(001) Mn2FeWO6 surface (space group P1), Mn termination above 3 O, from the bulk band edges
functional: r2SCAN+U
E_vac − E_CBM: 4.17 eV

Cu2HgGe0.133Sn0.867S4 (space group I-42m), random alloy
functional: DFT-r2SCAN
mean nearest-neighbour Ge–S distance: 2.27 Å
mean nearest-neighbour Sn–S distance: 2.44 Å

Cu2ZnGeSe2S2 (space group Pmn2_1), Al_Ge defect, growth conditions most conducive to defect formation
functional: r2SCAN with HSE06 band edges
energy of formation for net charge 0 with the electron chemical potential at the VBM: 1.03 eV
energy of formation for net charge -1 with the electron chemical potential at the VBM: 1.09 eV

barium zinc pyrophosphate (space group P-1), V_O^{×} defect, Wyckoff position 2i (0.22, 0.52, 0.75), O-rich limit
functional: DFT-r2SCAN
unrelaxed E_form: 4.71 eV
change in total magnetic moment: 0.0 μB

La2SbTe (space group P4/mmm), migration of the lanthanum vacancy, path: the easiest that leads in all three directions
functional: r2SCAN+rVV10 on a learned potential's paths
E_m (3D): 3.00 eV

(110) Ba4MnSn3O12 surface (space group Im-3m), a half layer of O termination above Ba2Sn2O2, from the bulk band edges
functional: r2SCAN+U
E_vac − E_CBM: 5.10 eV

Sr2InTaO6 (space group C2/m), V_Sr defect, growth conditions most conducive to defect formation
functional: r2SCAN with HSE06 band edges
remark: further charges may be stable
energy of formation for net charge +4 with the electron chemical potential at the VBM: 2.20 eV
energy of formation for net charge +2 with the electron chemical potential at the VBM: 2.01 eV
energy of formation for net charge 0 with the electron chemical potential at the VBM: 4.37 eV
energy of formation for net charge -1 with the electron chemical potential at the VBM: 4.79 eV
energy of formation for net charge -2 with the electron chemical potential at the VBM: 5.92 eV

Ga7AlAs8 (space group F-43m), (100) surface, ending in half a plane of Ga over 4 As, from the bulk band edges
functional: DFT-HSE06
ionization potential (IP): 5.03 eV